Relaxed structures from a DFT study of an O vacancy near the interface of SiO2 on the polar faces of 4H-SiC (model 3)

They can include metastable forms and reference structures, such as a clean host or a free molecule. Learned potentials proposed many of the starting structures, and made any amorphous part.

A periodic cell (C91H8O61Si119, charge +2), relaxed in r2SCAN:
279
Lattice="11.0972 0 0 -0.4268 11.089 0 -0.2774 0.1456 26.3739" pbc="T T T"
C 4.11 4.531 0.559
C 3.213 7.516 0.57
C 11.078 0.075 0.681
C 7.98 0.796 0.663
C 4.991 1.542 0.678
C 1.92 2.206 0.72
C 10.09 3.029 0.717
C 7.108 3.769 0.709
C 1.114 5.234 0.717
C 6.269 6.723 0.737
C 0.285 8.181 0.736
C 5.473 9.647 0.657
C 9.251 5.99 0.792
C 8.39 8.962 0.758
C 2.362 10.428 0.803
Si 3.679 2.777 1.201
Si 2.825 5.753 1.238
Si 9.727 1.285 1.258
Si 6.693 2.038 1.321
Si 0.687 3.513 1.321
Si 8.821 4.257 1.333
Si 5.82 4.991 1.306
Si 4.961 7.944 1.288
Si 10.157 9.456 1.292
Si 4.129 10.91 1.267
Si -0.144 6.469 1.352
Si 7.972 7.202 1.36
Si 1.968 8.681 1.358
Si 7.124 10.199 1.382
Si 1.573 0.561 1.583
C 3.686 2.776 3.134
C 2.849 5.74 3.15
C 9.69 1.285 3.178
C 6.688 2.028 3.196
C 0.711 3.509 3.21
C 8.823 4.247 3.215
C 5.823 4.991 3.186
C -0.134 6.469 3.23
C 7.97 7.218 3.228
C 4.967 7.95 3.177
C 1.991 8.677 3.234
C 10.108 9.428 3.197
C 7.117 10.173 3.233
C 4.128 10.896 3.173
C 1.567 0.552 3.372
Si 6.258 0.309 3.845
Si 8.405 2.517 3.832
Si 5.398 3.264 3.811
Si 2.423 4.01 3.81
Si 7.541 5.477 3.84
Si 4.545 6.222 3.821
Si 6.681 8.438 3.844
Si 3.697 9.178 3.843
Si 8.839 10.66 3.849
Si 3.3 1.059 3.858
Si 0.273 1.804 3.888
Si 10.534 4.745 3.853
Si 1.573 6.951 3.852
Si 9.685 7.703 3.855
Si 0.709 9.893 3.901
C 6.269 0.299 5.732
C 3.296 1.049 5.746
C 8.409 2.515 5.727
C 5.412 3.26 5.709
C 2.434 4.004 5.715
C 10.545 4.744 5.745
C 7.549 5.477 5.73
C 4.557 6.221 5.716
C 1.583 6.953 5.744
C 9.691 7.701 5.748
C 6.689 8.432 5.732
C 3.707 9.178 5.736
C 8.84 10.65 5.742
C 0.291 1.793 5.767
C 0.721 9.903 5.781
Si 6.696 2.027 6.344
Si 5.837 4.987 6.344
Si 1.579 0.555 6.384
Si 9.687 1.287 6.373
Si 3.711 2.776 6.356
Si 0.731 3.517 6.375
Si 8.839 4.245 6.354
Si 2.858 5.723 6.364
Si -0.123 6.468 6.377
Si 7.98 7.203 6.359
Si 4.983 7.94 6.361
Si 2.007 8.673 6.388
Si 10.113 9.418 6.397
Si 7.128 10.153 6.36
Si 4.14 10.898 6.369
C 6.702 2.021 8.228
C 3.712 2.771 8.242
C 8.854 4.247 8.237
C 5.843 4.985 8.231
C 7.995 7.202 8.243
C 4.989 7.934 8.249
C 7.138 10.143 8.248
C 1.585 0.551 8.283
C 9.698 1.281 8.251
C 0.742 3.511 8.268
C 2.86 5.721 8.257
C -0.11 6.472 8.271
C 2.013 8.674 8.281
C 10.125 9.418 8.29
C 4.141 10.893 8.251
Si 7.14 3.755 8.836
Si 10.97 0.056 8.919
Si 7.993 0.784 8.857
Si 4.986 1.536 8.862
Si 2.021 2.28 8.909
Si 10.13 3.003 8.877
Si 4.134 4.488 8.88
Si 1.161 5.234 8.91
Si 9.28 5.978 8.878
Si 6.289 6.712 8.861
Si 3.287 7.435 8.907
Si 0.309 8.192 8.933
Si 8.424 8.914 8.909
Si 5.426 9.659 8.872
Si 2.439 10.399 8.901
C 7.997 0.772 10.734
C 7.154 3.758 10.705
C 6.304 6.714 10.744
C 10.971 0.059 10.837
C 4.986 1.533 10.75
C 2.033 2.281 10.827
C 10.141 2.991 10.767
C 4.135 4.486 10.778
C 1.161 5.23 10.821
C 9.304 5.98 10.769
C 3.289 7.422 10.822
C 8.441 8.902 10.826
C 5.432 9.652 10.76
C 2.446 10.397 10.8
C 0.324 8.2 10.859
Si 6.715 2.024 11.278
Si 8.874 4.248 11.326
Si 5.863 4.986 11.309
Si 1.597 0.547 11.422
Si 9.662 1.292 11.431
Si 0.733 3.505 11.431
Si 8.009 7.158 11.432
Si 5.012 7.922 11.379
Si 7.145 10.141 11.377
Si 4.162 10.889 11.378
Si 3.753 2.778 11.452
Si 2.86 5.691 11.472
Si -0.101 6.47 11.466
Si 2.043 8.682 11.468
Si 10.136 9.428 11.498
C 6.717 2.006 13.09
C 5.849 4.994 13.133
C 8.915 4.261 13.161
C 1.61 0.564 13.315
C 0.717 3.496 13.343
C 5.023 7.894 13.257
C 7.139 10.12 13.254
C 4.189 10.887 13.276
C 9.622 1.303 13.379
C 3.796 2.779 13.441
C -0.07 6.476 13.396
C 8.016 7.116 13.369
C 2.087 8.697 13.403
C 2.861 5.661 13.452
C 10.15 9.449 13.469
Si 6.329 0.345 13.765
Si 6.735 8.368 13.836
Si 3.36 1.031 13.874
Si 0.255 1.763 13.866
Si 8.281 2.659 13.87
Si 5.65 3.305 13.891
Si 10.526 4.75 13.923
Si 7.53 5.274 13.89
Si 4.625 6.158 13.854
Si 1.643 6.98 14.031
Si 9.706 7.675 14.019
Si 3.853 9.163 13.95
Si 0.811 9.946 14
Si 8.779 10.657 13.992
Si 2.406 3.888 14.067
C 7.158 3.732 15.117
O 6.457 0.58 15.384
O 3.392 0.914 15.538
O 0.219 1.709 15.512
O 4.819 6.048 15.473
H 9.691 7.649 15.505
O 6.689 8.314 15.464
O 10.318 4.782 15.587
O 4.195 9.202 15.615
O 8.473 10.676 15.631
O 2.121 3.51 15.746
O 1.746 7.178 15.674
O 1.097 10.106 15.677
H 7.166 3.725 16.202
Si 7.136 11.142 16.44
Si 5.555 8.817 16.497
Si 2.104 11.062 16.473
Si 1.063 2.557 16.569
Si 4.739 6.146 17.065
Si 10.634 4.85 17.169
Si 1.885 6.832 17.244
O 6.306 10.019 17.287
O 7.992 1.255 17.421
O 1.632 1.173 17.489
O 5.258 7.615 17.535
O 0.114 3.365 17.583
O 0.704 5.841 17.605
O 3.226 6.014 17.57
O 5.563 4.915 17.68
O 2.797 10.601 17.872
O 9.459 5.441 18.124
O 1.785 8.06 18.309
Si 2.19 0.249 18.913
Si 7.666 1.739 18.904
O 7.101 3.255 18.953
Si 5.776 4.167 19.08
O 4.534 3.185 19.438
Si 9.771 6.276 19.509
O 10.578 7.706 19.473
O 0.819 10.165 19.51
O 6.596 0.72 19.595
Si 0.905 8.491 19.603
O 9.034 1.726 19.775
O 2.717 1.323 19.958
O 8.305 6.609 20.088
O 5.938 5.328 20.202
O 10.588 5.26 20.485
Si 3.834 2.339 20.624
Si 7.002 6.268 20.953
O 1.574 8.158 21.062
Si 6.269 0.656 21.181
O 4.872 1.412 21.441
Si 9.011 1.803 21.386
O 6.404 7.7 21.415
O 3.194 3.364 21.658
O 5.694 10.222 21.702
O 7.499 1.442 21.903
O 9.482 3.258 21.877
Si 10.518 4.499 21.907
O 9.997 0.674 21.983
O 2.627 5.938 22.013
O 3.967 8.243 22.148
Si 5.484 8.724 22.214
O 7.41 5.469 22.292
Si 2.494 7.535 22.256
O 0.854 4.007 22.413
Si 2.402 4.425 22.565
O 9.967 5.548 23.015
O 8.763 9.594 23.227
Si 9.44 11.07 23.423
Si 8.445 5.692 23.494
O 1.969 7.784 23.805
O 6.19 8.757 23.835
O 2.869 4.309 24.116
O 8.303 7.173 24.108
O -0.186 11.074 24.075
Si 7.868 8.68 24.195
O 8.917 0.792 24.435
O 5.47 4.478 24.597
O 5.887 11.127 24.627
O 6.956 2.412 24.677
O 8.116 4.679 24.677
O 4.038 6.556 24.718
O 3.87 9.214 24.688
Si 4.006 4.961 25.085
Si 3.067 7.822 25.055
Si 7.512 1.01 25.2
Si 5.273 9.769 25.2
Si 6.822 3.893 25.252
Si 0.787 0.442 25.522
O 1.332 2.01 25.662
O 7.868 9.271 25.678
O 1.695 10.575 25.749
H 4.733 1.677 25.953
H 9.843 3.217 25.994
H 0.778 5.366 25.992
H 6.024 6.853 26.014
H 0.05 8.302 26.011
H 9.002 6.149 26.079

A periodic cell (C91H8O61Si119), relaxed in r2SCAN:
279
Lattice="11.0972 0 0 -0.4268 11.089 0 -0.2774 0.1456 26.3739" pbc="T T T"
C 8.015 0.786 0.645
C 7.103 3.758 0.646
C 4.086 4.485 0.594
C 3.259 7.471 0.562
C 0.022 0.043 0.734
C 5.007 1.516 0.69
C 1.939 2.174 0.746
C 10.11 3.004 0.713
C 1.132 5.211 0.733
C 6.292 6.702 0.742
C 5.488 9.643 0.652
C 9.275 5.957 0.765
C 0.315 8.162 0.777
C 8.495 8.974 0.803
C 2.399 10.399 0.831
Si 3.694 2.742 1.23
Si 9.755 1.254 1.258
Si 6.717 2.02 1.291
Si 0.706 3.488 1.325
Si 8.823 4.232 1.295
Si 5.821 4.974 1.284
Si 2.842 5.731 1.254
Si 8.01 7.194 1.325
Si 4.994 7.934 1.278
Si 7.157 10.179 1.344
Si 4.171 10.876 1.272
Si -0.127 6.445 1.351
Si 2.014 8.644 1.354
Si 10.213 9.436 1.394
Si 1.607 0.532 1.611
C 9.714 1.264 3.187
C 6.712 2.011 3.183
C 3.706 2.748 3.159
C 0.73 3.486 3.22
C 8.835 4.225 3.195
C 5.84 4.968 3.178
C 2.866 5.719 3.168
C -0.116 6.447 3.237
C 8 7.204 3.214
C 4.993 7.931 3.181
C 2.025 8.652 3.247
C 7.151 10.152 3.221
C 4.154 10.876 3.189
C 10.162 9.413 3.272
C 1.599 0.53 3.401
Si 6.287 0.286 3.836
Si 8.424 2.497 3.823
Si 5.421 3.244 3.808
Si 2.442 3.989 3.82
Si 10.547 4.723 3.848
Si 7.559 5.462 3.822
Si 4.567 6.204 3.819
Si 6.708 8.42 3.833
Si 3.728 9.155 3.85
Si 3.329 1.034 3.878
Si 0.296 1.78 3.897
Si 1.593 6.931 3.861
Si 9.71 7.683 3.868
Si 0.753 9.872 3.935
Si 8.865 10.64 3.861
C 6.29 0.279 5.732
C 8.426 2.497 5.726
C 5.431 3.241 5.712
C 2.45 3.985 5.727
C 10.559 4.724 5.746
C 7.566 5.46 5.723
C 4.575 6.202 5.72
C 6.71 8.413 5.732
C 3.728 9.157 5.749
C 3.317 1.029 5.766
C 0.309 1.772 5.78
C 1.599 6.935 5.757
C 9.708 7.68 5.762
C 0.75 9.885 5.811
C 8.857 10.632 5.756
Si 6.713 2.007 6.345
Si 5.854 4.969 6.343
Si 1.6 0.537 6.402
Si 9.702 1.269 6.38
Si 3.73 2.758 6.365
Si 0.746 3.498 6.381
Si 8.852 4.228 6.351
Si 2.876 5.706 6.371
Si -0.107 6.449 6.385
Si 7.996 7.185 6.362
Si 5.003 7.92 6.365
Si 2.03 8.653 6.407
Si 10.132 9.399 6.408
Si 7.146 10.133 6.365
Si 4.161 10.878 6.379
C 6.713 2.001 8.23
C 8.864 4.23 8.236
C 5.854 4.967 8.233
C 8.006 7.185 8.249
C 1.597 0.536 8.299
C 9.709 1.262 8.259
C 3.725 2.754 8.25
C 0.754 3.495 8.274
C 2.875 5.706 8.266
C -0.098 6.457 8.279
C 5.002 7.916 8.258
C 2.027 8.656 8.299
C 10.137 9.402 8.303
C 7.15 10.123 8.256
C 4.154 10.873 8.264
Si 7.149 3.735 8.835
Si 8.002 0.764 8.864
Si 4.996 1.518 8.873
Si 2.033 2.263 8.924
Si 10.139 2.985 8.878
Si 4.145 4.47 8.89
Si 1.173 5.22 8.916
Si 9.291 5.961 8.882
Si 6.301 6.694 8.868
Si 3.299 7.42 8.925
Si 0.321 8.178 8.95
Si 8.437 8.898 8.922
Si 5.438 9.639 8.885
Si 2.45 10.383 8.921
Si 10.556 11.128 8.937
C 7.999 0.751 10.739
C 7.156 3.736 10.7
C 6.312 6.696 10.748
C 4.989 1.516 10.759
C 2.039 2.266 10.838
C 10.143 2.974 10.76
C 4.139 4.468 10.787
C 1.169 5.221 10.82
C 9.311 5.965 10.77
C 3.292 7.413 10.838
C 8.451 8.887 10.841
C 5.438 9.632 10.772
C 2.448 10.385 10.818
C 0.329 8.191 10.875
C 10.553 11.135 10.854
Si 6.717 2.003 11.288
Si 8.875 4.228 11.317
Si 5.869 4.966 11.311
Si 9.663 1.275 11.437
Si 0.734 3.494 11.425
Si 8.018 7.141 11.443
Si 5.019 7.901 11.395
Si 7.151 10.121 11.393
Si 4.164 10.872 11.396
Si 1.604 0.537 11.459
Si 3.755 2.758 11.478
Si 2.865 5.681 11.484
Si -0.093 6.459 11.473
Si 2.043 8.676 11.504
Si 10.146 9.42 11.533
C 6.714 1.983 13.098
C 8.904 4.24 13.141
C 5.854 4.97 13.128
C 0.708 3.495 13.31
C 5.027 7.868 13.269
C 7.139 10.097 13.27
C 4.184 10.865 13.278
C 1.61 0.566 13.351
C 9.613 1.286 13.367
C -0.067 6.469 13.394
C 8.024 7.096 13.373
C 2.079 8.7 13.446
C 3.791 2.76 13.466
C 2.861 5.656 13.45
C 10.155 9.447 13.512
Si 6.316 0.317 13.77
Si 3.365 1.003 13.95
Si 0.241 1.771 13.867
Si 8.281 2.64 13.868
Si 5.646 3.285 13.899
Si 10.514 4.739 13.899
Si 7.533 5.251 13.889
Si 4.631 6.126 13.864
Si 6.739 8.341 13.852
Si 9.711 7.665 14.033
Si 3.852 9.144 13.969
Si 8.772 10.652 14.02
Si 2.387 3.889 14.065
Si 1.645 6.973 14.052
Si 0.819 9.973 14.113
C 7.161 3.715 15.116
O 6.41 0.536 15.387
O 0.107 1.813 15.483
O 10.228 4.799 15.531
O 4.863 5.943 15.474
H 9.693 7.618 15.516
O 6.706 8.256 15.481
O 3.453 0.815 15.576
O 4.219 9.131 15.603
O 2.051 3.593 15.7
O 1.749 7.158 15.695
O 8.434 10.695 15.655
O 1.076 10.203 15.765
H 7.166 3.712 16.201
Si 5.545 8.744 16.499
Si 7.076 11.118 16.46
Si 1.025 2.593 16.555
Si 2.47 0.118 16.662
Si 10.513 4.847 17.121
Si 4.718 6.038 17.068
Si 1.863 6.71 17.248
O 6.281 9.955 17.295
O 7.827 1.256 17.443
O 1.738 1.399 17.378
O -0.007 3.382 17.53
O 0.605 5.81 17.549
O 3.189 5.84 17.491
O 5.199 7.531 17.512
O 5.537 4.855 17.775
O 2.837 10.489 17.884
O 9.302 5.504 17.986
O 1.842 7.803 18.445
Si 7.564 1.705 18.951
O 7.055 3.236 19.078
Si 5.72 4.149 19.217
O 10.472 7.695 19.349
Si 9.535 6.344 19.386
Si 2.783 10.413 19.525
O 4.454 3.218 19.627
O 6.453 0.753 19.667
O 8.97 1.541 19.738
Si 0.891 8.182 19.723
O 8.067 6.824 19.858
O 1.309 9.755 19.913
O 3.24 0.857 20.134
O 5.927 5.323 20.308
O 10.26 5.257 20.358
O 5.72 7.993 20.392
Si 6.676 6.713 20.686
Si 3.874 2.216 20.78
Si 4.545 9.079 20.81
O 1.192 7.5 21.177
Si 6.235 0.67 21.287
Si 9.062 1.632 21.344
O 5.349 10.252 21.637
O 5.105 1.737 21.725
O 2.856 3.049 21.719
O 9.429 3.135 21.747
Si 10.272 4.504 21.785
O 3.612 8.243 21.846
O 10.149 0.625 21.974
O 7.627 1.148 21.959
O 2.82 5.709 22.059
Si 2.394 7.268 22.246
O 7.083 6.579 22.259
O 0.649 4.235 22.364
Si 2.251 4.279 22.578
O 9.49 5.452 22.806
O 8.754 9.623 23.236
Si 8.126 6.048 23.371
Si 9.51 11.044 23.423
O 2.021 7.571 23.831
O -0.122 11.017 24.1
O 2.616 4.21 24.175
O 8.647 7.273 24.273
O 9.027 0.807 24.442
O 7.473 5.041 24.423
Si 8.064 8.743 24.407
O 6.457 8.65 24.507
O 7.223 2.472 24.628
O 5.151 3.952 24.627
O 3.969 9.076 24.646
O 5.933 11.134 24.648
O 4.08 6.357 24.738
Si 3.176 7.697 25.019
Si 3.851 4.777 25.092
Si 7.591 1.006 25.162
Si 6.674 3.867 25.164
Si 5.372 9.688 25.167
Si 0.815 0.383 25.554
O 1.353 1.958 25.697
O 8.559 9.419 25.781
O 1.739 10.539 25.777
H 4.729 1.646 25.965
H 9.873 3.168 25.988
H 0.802 5.348 26.007
H 9.031 6.124 26.048
H 6.039 6.843 26.021
H 0.035 8.32 26.053

A periodic cell (C91H8O61Si119, charge +1, net moment 1 μB), relaxed in r2SCAN:
279
Lattice="11.0972 0 0 -0.4268 11.089 0 -0.2774 0.1456 26.3739" pbc="T T T"
C 8.026 0.795 0.646
C 7.116 3.768 0.647
C 4.099 4.498 0.595
C 3.272 7.486 0.562
C 0.032 0.051 0.735
C 5.019 1.528 0.689
C 1.956 2.173 0.736
C 10.123 3.011 0.714
C 1.147 5.217 0.732
C 6.303 6.713 0.742
C 5.5 9.654 0.654
C 9.288 5.965 0.764
C 0.327 8.171 0.775
C 8.506 8.982 0.799
C 2.413 10.418 0.823
Si 3.711 2.759 1.232
Si 9.758 1.264 1.262
Si 6.73 2.033 1.291
Si 0.711 3.501 1.332
Si 8.831 4.243 1.296
Si 5.834 4.986 1.285
Si 2.856 5.744 1.256
Si 8.019 7.204 1.325
Si 5.006 7.947 1.28
Si 7.167 10.19 1.345
Si 4.188 10.889 1.276
Si -0.118 6.454 1.352
Si 2.022 8.651 1.357
Si 10.219 9.443 1.396
Si 1.604 0.539 1.619
C 9.726 1.272 3.189
C 6.724 2.02 3.185
C 3.717 2.758 3.159
C 0.744 3.493 3.22
C 8.849 4.233 3.197
C 5.853 4.978 3.18
C 2.879 5.731 3.17
C -0.102 6.456 3.237
C 8.013 7.213 3.215
C 5.006 7.941 3.182
C 2.038 8.665 3.246
C 7.164 10.161 3.223
C 4.166 10.886 3.192
C 10.175 9.422 3.273
C 1.61 0.539 3.405
Si 6.299 0.296 3.839
Si 8.434 2.507 3.827
Si 5.434 3.255 3.812
Si 2.456 4.001 3.825
Si 7.57 5.473 3.826
Si 4.58 6.215 3.822
Si 6.719 8.43 3.837
Si 3.342 1.045 3.882
Si 0.304 1.79 3.904
Si 10.557 4.734 3.852
Si 1.605 6.941 3.864
Si 9.72 7.692 3.872
Si 3.741 9.166 3.853
Si 0.763 9.88 3.943
Si 8.874 10.649 3.865
C 6.303 0.287 5.735
C 8.439 2.506 5.729
C 5.443 3.25 5.714
C 2.463 3.995 5.73
C 10.573 4.733 5.748
C 7.579 5.469 5.726
C 4.588 6.211 5.722
C 6.723 8.422 5.735
C 3.33 1.039 5.769
C 0.322 1.781 5.784
C 1.612 6.946 5.758
C 9.721 7.689 5.765
C 3.741 9.166 5.751
C 0.763 9.894 5.816
C 8.87 10.641 5.76
Si 6.726 2.014 6.349
Si 5.868 4.977 6.348
Si 1.614 0.546 6.41
Si 9.715 1.277 6.386
Si 3.744 2.766 6.371
Si 0.76 3.507 6.388
Si 8.866 4.236 6.357
Si 2.891 5.715 6.376
Si -0.092 6.458 6.391
Si 8.01 7.194 6.368
Si 5.017 7.929 6.371
Si 2.045 8.662 6.413
Si 10.146 9.408 6.416
Si 7.159 10.141 6.371
Si 4.174 10.886 6.384
C 6.726 2.01 8.233
C 8.877 4.24 8.239
C 5.867 4.977 8.236
C 1.61 0.545 8.304
C 9.722 1.271 8.263
C 3.738 2.764 8.254
C 0.767 3.505 8.279
C 2.887 5.716 8.269
C -0.085 6.466 8.283
C 8.018 7.195 8.253
C 5.014 7.925 8.261
C 2.04 8.666 8.303
C 10.15 9.411 8.308
C 7.162 10.131 8.26
C 4.167 10.883 8.267
Si 7.162 3.743 8.842
Si 8.015 0.772 8.872
Si 5.009 1.526 8.88
Si 2.047 2.272 8.933
Si 10.153 2.994 8.886
Si 4.158 4.478 8.897
Si 1.187 5.229 8.925
Si 9.305 5.97 8.89
Si 6.314 6.703 8.876
Si 3.313 7.428 8.933
Si 8.451 8.906 8.932
Si 5.451 9.647 8.893
Si 2.463 10.391 8.929
Si 10.57 11.136 8.946
Si 0.336 8.187 8.959
C 8.011 0.76 10.743
C 7.169 3.745 10.704
C 5 1.525 10.764
C 2.051 2.276 10.843
C 10.156 2.983 10.765
C 4.151 4.478 10.792
C 1.181 5.23 10.825
C 9.324 5.974 10.775
C 6.324 6.706 10.753
C 3.304 7.423 10.844
C 8.464 8.896 10.847
C 5.45 9.641 10.777
C 2.46 10.395 10.823
C 0.342 8.201 10.881
C -0.532 11.144 10.859
Si 6.728 2.014 11.296
Si 8.885 4.239 11.326
Si 5.88 4.977 11.32
Si 9.673 1.285 11.449
Si 0.746 3.505 11.436
Si 5.029 7.912 11.405
Si 7.161 10.131 11.404
Si 4.175 10.883 11.406
Si 1.615 0.547 11.47
Si 3.767 2.769 11.49
Si 2.876 5.692 11.496
Si -0.082 6.47 11.484
Si 8.028 7.151 11.454
Si 2.055 8.687 11.515
Si 10.157 9.43 11.546
C 6.727 1.991 13.104
C 8.917 4.248 13.147
C 5.867 4.979 13.134
C 0.72 3.505 13.316
C 5.04 7.876 13.275
C 7.152 10.105 13.276
C 4.197 10.874 13.284
C 1.623 0.576 13.357
C 9.625 1.294 13.373
C -0.054 6.478 13.401
C 8.037 7.104 13.38
C 3.805 2.769 13.472
C 2.874 5.665 13.456
C 2.092 8.71 13.451
C 10.168 9.457 13.519
Si 6.328 0.326 13.781
Si 0.253 1.782 13.878
Si 8.292 2.651 13.879
Si 5.658 3.295 13.909
Si 10.525 4.749 13.911
Si 7.544 5.26 13.9
Si 4.643 6.135 13.875
Si 6.75 8.35 13.863
Si 3.377 1.012 13.961
Si 9.724 7.675 14.045
Si 3.865 9.153 13.979
Si 8.783 10.661 14.032
Si 2.398 3.899 14.077
Si 1.658 6.984 14.063
Si 0.832 9.984 14.125
C 7.172 3.726 15.124
O 6.425 0.547 15.394
O 0.118 1.824 15.492
O 10.234 4.806 15.538
O 4.878 5.95 15.481
H 9.704 7.629 15.527
O 6.717 8.264 15.489
O 3.467 0.823 15.584
O 4.234 9.141 15.609
O 2.063 3.602 15.706
O 1.764 7.173 15.701
O 8.445 10.704 15.662
O 1.09 10.214 15.772
H 7.176 3.723 16.209
Si 5.558 8.753 16.511
Si 7.088 11.128 16.472
Si 1.037 2.603 16.567
Si 2.484 0.128 16.674
Si 10.522 4.858 17.131
Si 4.73 6.046 17.078
Si 1.875 6.721 17.256
O 6.293 9.966 17.303
O 7.841 1.269 17.448
O 1.751 1.409 17.385
O 0.005 3.394 17.538
O 0.614 5.824 17.546
O 3.199 5.847 17.492
O 5.208 7.54 17.519
O 5.549 4.863 17.782
O 2.851 10.497 17.893
O 9.311 5.515 17.991
O 1.855 7.813 18.453
Si 7.578 1.718 18.957
O 7.068 3.247 19.084
Si 5.732 4.159 19.226
Si 9.543 6.358 19.392
O 10.483 7.706 19.352
Si 2.794 10.423 19.536
O 4.466 3.228 19.634
O 6.47 0.763 19.673
O 8.986 1.556 19.742
Si 0.901 8.194 19.727
O 8.075 6.841 19.86
O 1.32 9.766 19.92
O 3.254 0.867 20.143
O 5.94 5.334 20.316
O 10.263 5.27 20.366
O 5.726 8.004 20.398
Si 6.686 6.726 20.688
Si 3.889 2.226 20.787
Si 4.556 9.092 20.818
O 1.203 7.508 21.181
Si 6.251 0.679 21.292
Si 9.077 1.644 21.346
O 5.363 10.262 21.647
O 5.122 1.748 21.731
O 2.872 3.057 21.73
O 9.445 3.143 21.759
Si 10.283 4.515 21.79
O 3.623 8.259 21.858
O 10.166 0.636 21.975
O 7.645 1.153 21.966
O 2.838 5.72 22.066
Si 2.406 7.278 22.245
O 7.098 6.596 22.262
O 0.662 4.25 22.367
Si 2.263 4.291 22.578
O 9.504 5.457 22.821
O 8.763 9.631 23.237
Si 8.139 6.06 23.372
Si 9.52 11.051 23.417
O 2.033 7.578 23.835
O -0.111 11.018 24.103
O 2.624 4.223 24.181
O 8.66 7.282 24.282
O 7.476 5.063 24.431
Si 8.075 8.751 24.405
O 9.047 0.811 24.452
O 6.468 8.661 24.515
O 7.247 2.486 24.631
O 5.161 3.951 24.633
O 4.101 6.368 24.745
O 3.976 9.092 24.653
O 5.944 11.149 24.652
Si 3.191 7.705 25.012
Si 3.863 4.787 25.086
Si 7.607 1.017 25.157
Si 6.686 3.879 25.16
Si 5.383 9.701 25.163
Si 0.813 0.39 25.552
O 1.378 1.963 25.708
O 8.572 9.428 25.783
O 1.763 10.577 25.786
H 4.741 1.657 25.964
H 9.885 3.176 25.989
H 0.818 5.353 26.007
H 9.042 6.134 26.047
H 6.051 6.854 26.021
H 0.044 8.327 26.05
